{"compound": "(001) face of silicon (2×1 structure, rest of the surface covered with H)", "system": "band of the antisymmetric Si-H stretch of SiH2 bonded to Cl and Sn (one mode per cell) at the reacting site after the step SiH2Cl2(g) → SiH2Cl* + Cl* (at the two atoms of one dimer (bare Si and bare Sn)), 2.4 nm² per periodic cell", "method": "GGA-PBEsol", "remark": "the product may have lower forms", "band position (harmonic approximation) [cm^-1]": 2154}
{"compound": "4H-silicon carbide", "system": "complex formed by interstitial C and a F interstitial, 4H polytype, charge -2, spin 1/2, about Cs symmetry, nucleus: Si with 4 C at 1.80 to 1.93 Å and 1 F at 1.91 Å, 1.8 Å from the atom with the most spin, mean of 2 alike", "method": "r2SCAN on HSE06 geometries", "remark": "the isotropic part lacks core polarization", "isotropic part of the ²⁹Si hyperfine tensor [MHz]": -30.1, "²⁹Si anisotropic hyperfine parameter b (with A∥ = a + 2b) [MHz]": -3.95}
{"compound": "tetragonal tungsten disilicide", "space_group": "I4/mmm", "system": "C11b structure, equibiaxial tension in the (001) plane, out-of-plane stress relaxed", "method": "r²SCAN", "Si–Si bond length (most elongated bond, biaxial strain ε = 0%) [Å]": 2.628, "Si–Si bond length (most elongated bond, biaxial strain ε = 0.8%) [Å]": 2.644, "Si–Si bond length (most elongated bond, biaxial strain ε = 2%) [Å]": 2.667, "Si–Si bond length (most elongated bond, biaxial strain ε = 4%) [Å]": 2.706, "Si–Si bond length (most elongated bond, biaxial strain ε = 6%) [Å]": 2.745, "Si–Si bond length (most elongated bond, biaxial strain ε = 8%) [Å]": 2.784}
{"compound": "alpha-quartz silica", "space_group": "P3221", "system": "complex formed by P replacing Si and a H interstitial, charge 0, C1 symmetry, local vibrational mode: the 5th highest of 6, mainly a stretch of O-P, in a phonon gap", "method": "r²SCAN", "mode kinetic energy fraction on O at 1.60 Å from the defect's P": 0.41, "mode kinetic energy fraction on O at 1.63 Å from the defect's P": 0.21, "KE(defect P)/KE(mode)": 0.10, "modal KE fraction (nearby Si, maximum of 3 values)": 0.07, "mode kinetic energy fraction on O at 1.67 Å from the defect's P": 0.06, "fraction of the mode's kinetic energy on a nearby Si atom (2nd largest contribution among 3 such atoms)": 0.04}
{"compound": "Ru (0001), bare", "system": "(1-ethyl-1,4-cyclohexadiene)(ethylbenzene)ruthenium adsorbed on a full inhibitor layer of 3-hexyne (bound by hexyne → C6H9* + ½ H2; 3.2 per nm²), in-plane cell area 1.57 nm²", "method": "r2SCAN+rVV10", "closest-contact distance r_min from adsorbate H to inhibitor H [Å]": 2.05, "h(Ru) of the precursor above the uppermost heavy atom of the unperturbed layer [Å]": 2.9, "net charge of the adsorbed molecule by Bader charge analysis [e]": 0.01}
{"compound": "a-InGaZnO4 at a low density of 4.75 g/cm³", "system": "O atom (bonded to 3 In; 3.77 Å from the defect) at interstitial H (charge -1; as a hydroxyl; nearest metals Zn at 2.6 Å, In at 2.8 Å, In at 2.8 Å, Zn at 2.9 Å and Zn at 3.1 Å)", "method": "r²SCAN", "remark": "not checked against measurements; a learned potential made the glass; it may ionize in a larger cell; metals trap two of the electrons, and in HSE06 such forms are almost never as stable as charge +1; without the cell's charged background, about 0.2 eV higher per unit of positive charge; with the core hole its sign may differ", "O 1s BE shift (initial state only) vs. mean O BE of the defect-free film [eV]": 0.04, "initial-state chemical shift of the O 1s XPS binding energy from the same atom's defect-free value [eV]": -0.02}
{"compound": "gas-phase dissociative electron attachment e⁻ + SiMe3(OMe) → SiMe2(OMe) + CH3⁻", "method": "r2SCAN-D4//ωB97X-D3(BJ)", "remark": "not checked against measurements", "thermodynamic energy threshold E_thr at 0 K [eV]": 3.78}
{"compound": "an isolated pair of neutral K and Ca atoms", "system": "lowest electronic state found, classical scattering by the repulsive part of the potential, Ca striking K at rest, by laboratory energy", "method": "scalar-relativistic r2SCAN", "remark": "not checked against measurements", "nuclear stopping power per unit atomic number density at 203 eV [eV Å²]": 378, "nuclear stopping power per unit atomic number density at 608 eV [eV Å²]": 620, "nuclear stopping power per unit atomic number density at 2025 eV [eV Å²]": 961, "nuclear stopping power per unit atomic number density at 6075 eV [eV Å²]": 1260}
{"compound": "Se–Ir pair (neutral atoms, isolated)", "system": "most stable electronic state found, E = 0 for the dissociated atoms", "method": "scalar-relativistic PBE0", "remark": "not checked against measurements; lacks spin-orbit coupling, which matters here", "interaction energy at a separation of 1.1 Å [eV]": 127.6, "interaction energy at a separation of 1.2 Å [eV]": 78.12, "interaction energy at a separation of 1.3 Å [eV]": 47.06, "interaction energy at a separation of 1.4 Å [eV]": 27.44, "interaction energy at a separation of 1.5 Å [eV]": 15.00, "interaction energy at a separation of 1.6 Å [eV]": 7.143}
{"compound": "reaction CN* → C* + N* on Si/Ti-terminated C54-TiSi2(131) (axes a < b < c)", "method": "harmonic transition-state theory on optB88-vdW//rev-vdW-DF2", "remark": "the same calculation in rev-vdW-DF2 missed its lab check on barriers", "base-10 logarithm of the forward reaction rate constant in s⁻¹ at 200 °C": -1.0, "base-10 logarithm of the forward reaction rate constant in s⁻¹ at 300 °C": 1.5, "base-10 logarithm of the forward reaction rate constant in s⁻¹ at 400 °C": 3.3}
{"compound": "monoclinic hafnium oxide", "system": "S replacing O, O site type: 3 × Hf at mean 2.08 Å, spin polarization 0 μB at q = +4 and 1 μB at q = +3, metastable minimum used for q = +3", "method": "HISS", "remark": "it has rearranged away from the named sites; the same atoms are lower as another defect; one charge is never the lowest (negative U)", "configuration coordinate displacement ΔQ for the +4/+3 transition [amu^½ Å]": 5.41, "maximum atomic displacement between charge states +4 and +3 [Å]": 0.59}
{"compound": "cubic Y2O3", "space_group": "Ia-3", "system": "La on Y's site, on the 8a site with 6 O neighbours at a mean 2.28 Å", "method": "DD-RSH-CAM", "remark": "less sure for a partly filled d or f shell; the carriers may be the host's own; a charge may not be stable; the host's gap may be too wide", "E(0/1-) - E_VBM [eV]": 6.37, "E_CBM - E(0/1-) [eV]": 0.72}